Simulation summary

## rhombohedral AlGeHf3Zr3 in R-3, cell parameters taken from Hf3Zr3AlSn
DFT (PBEsol) results
theoretical band gap Eg: 0.00 eV

## WCS in C2/m, at 10 GPa
DFT-LDA results
density of states N(E) averaged over approximately EF ± 0.2 eV: 0.383 states/eV per atom

## monoclinic AlMgO5P in P21/c, under +2.25% shear between [010] and [001]
DFT (PBEsol) results
minimum optical phonon frequency ω_min at the Γ point (imaginary modes negative): 81.35 1/cm

## inverse Heusler AlCoMn2, +2.4% equibiaxial strain in (001), other strain components zero
PBE0 results
remark: doubtful
magnetization M: 0.50 Bohr magnetons per atom
measured: unstrained AlCoMn2 (inverse Heusler, F-43m): saturation moment per atom = 0.487 μB (arc-melted)

## cubic DyFe4Sb12 in Im-3
DFT (PBE) results
cell volume per atom: 22.6 A^3/atom

## trigonal ordered Ga0.5Al0.5As0.5Sb0.5 in P3m1, [1-100] axis strained uniaxially by +1.2%
PET-MAD-S 1.6 (machine-learned potential) results
minimum optical phonon frequency ω_min at the Γ point (imaginary modes negative): 56.21 1/cm

## PbZnTe2 in P3m1
optB88-vdW results
cell volume per atom: 38.2 A^3/atom

## monoclinic Ba2BiO6Pb in C2/m
DFT (PBEsol) results
density of states N(E) averaged over approximately EF ± 0.2 eV: 0.130 states/eV per atom

## orthorhombic Fe2MnPd5Pt4 in Pmmm
DFT-LDA results
magnetization M: 1.04 Bohr magnetons per atom

## MgZnSSe in P3m1
HSE06@PBE results
theoretical direct band gap: 2.931 eV

## tetragonal AlNaTe2 in I4/mcm, -1.5% equibiaxial strain in (001), other strain components zero
HSE06@PBE results
theoretical direct band gap: 1.900 eV

## MoRe in Cmm2, at 3 GPa
DFT (PBE) results
density of states N(E) averaged over approximately EF ± 0.2 eV: 0.915 states/eV per atom

## tetragonal CdO2Sn in P4/nmm
PBE+D3(BJ) results
electron effective mass: 0.59 m_0

## trigonal lutetium scandium oxide (LuScO3) in P3m1
SevenNet-l3i5 (machine-learned potential) results
ΔEf: -3.51 eV atom⁻¹

## rock salt strontium monosulfide
r2SCAN+D3(BJ) results
Poisson's ratio (Voigt–Reuss–Hill average): 0.227
polycrystalline longitudinal elastic wave velocity vl: 5.305 km s⁻¹
transverse acoustic velocity vT in polycrystalline form: 3.152 km s⁻¹
Debye temperature from elastic constants: 345.5 K

## monoclinic Al2Ga3InN6 in Pm, [010] axis strained uniaxially by +1%
r2SCAN meta-GGA results
strain energy: 0.956 meV/atom
longitudinal stress in uniaxial tension (+) or compression (−): 2.721 GPa